{"compound": "Si4C3Ge", "space_group": "Pm", "system": "-1% biaxial strain in the (001) plane", "method": "PBEsol", "near-Fermi-level density of states (DOS, window half-width ≈ 0.2 eV) [states/eV per atom]": 0.126, "ΔE vs. the undeformed cell [meV/atom]": 2.051, "mean in-plane stress (negative in compression) [GPa]": -2.656}
{"compound": "CoNiGeSi", "space_group": "Pm", "system": "-2.4% uniaxial strain along [100]", "method": "RPBE", "near-Fermi-level density of states (DOS, window half-width ≈ 0.2 eV) [states/eV per atom]": 0.374, "ΔE vs. the undeformed cell [meV/atom]": 2.195, "uniaxial stress σ (positive in tension) [GPa]": -2.515}
{"compound": "LiAu3", "space_group": "I4/mmm", "system": "+2.25% biaxial strain in the (001) plane", "method": "PBE", "near-Fermi-level density of states (DOS, window half-width ≈ 0.2 eV) [states/eV per atom]": 0.274, "avg. Fermi velocity v_F [10⁵ m/s]": 10.00, "ΔE vs. the undeformed cell [meV/atom]": 5.293, "mean in-plane stress (negative in compression) [GPa]": 1.942}
{"compound": "TaSi4C3Ge2", "space_group": "P3m1, trigonal", "method": "r²SCAN", "near-Fermi-level density of states (DOS, window half-width ≈ 0.2 eV) [states/eV per atom]": 0.275}